DFT results

When a scandium substitutional on tantalum (Sc_Ta) in trirutile ZnTa2O6 (1 out of 8) is calculated with PBEsol (remark: doubtful), the total magnetization of the cell is 0.151 Bohr magnetons and the largest local spin magnetic moment μ_spin is 0.022 Bohr magnetons.
When rhombohedral NaAcPo2 [R-3m, #166] is calculated with PBEsol, the elastic Debye temperature θD is 133.6 K.
When a neutral vacant tellurium site (Va_Te) (site 3 of 3) in trigonal ZrMoSeTe3 [P3m1, #156] (24 atoms per supercell, pure elements as reference) is calculated with PET-OMAD-S (machine-learned potential) (remark: doubtful: it includes the strain energy of another functional's geometry), the defect formation enthalpy ΔHf is 1.79 eV.
We ran PBEsol+DMFT on a beryllium substitutional on nickel (Be_Ni) in rhombohedral LaNiO3 [R-3c, #167] (12.5% Be substitution) (remark: doubtful: the result may owe much to the strain of another method's geometry) and found that its largest screened d-shell local moment in the paramagnetic phase is 1.508 Bohr magnetons and its largest instantaneous d-shell moment m_inst is 1.694 Bohr magnetons.
We ran vdW-DF3-opt1 on a thin (100)-oriented layer of CaMgPt2Al (~10 Å thick, outermost Al replaced by Zn) (remark: doubtful) and found that its N(E) within ~0.2 eV of EF is 0.420 states/eV per atom.
We ran PBEsol on BaSr2FeO5 [Immm] (remark: doubtful) and found that its softest optical mode frequency at q = 0 (negative if unstable) is 70.42 cm⁻¹.
When a calcium substitutional on rubidium (Ca_Rb) in tetragonal Rb2HgSnTe4 [I-42m, #121] (1 out of 8) is calculated with r²SCAN (remark: doubtful: it includes the strain energy of another functional's geometry), the energy of substitution is -0.05 eV.
When Cd4MgZn3S2Te6 [Cm] is calculated with BEEF-vdW (remark: doubtful: it includes the strain energy of another functional's geometry), the alloy formation enthalpy from the P3m1 parent compounds Cd2Zn2STe3 and Cd2Mg2STe3 is -20.30 meV per atom.